Computed values

compound	theory	remark	E$_{form}$ using solid Ti and HCl, NH$_3$ and H$_2$ gases as references [eV]
Ti(NH$_3$)Cl$_4$(ads) on TiN(100) with N/Ti termination	optB88-vdW//rev-vdW-DF2	the same calculation in rev-vdW-DF2 missed its lab check	-10.09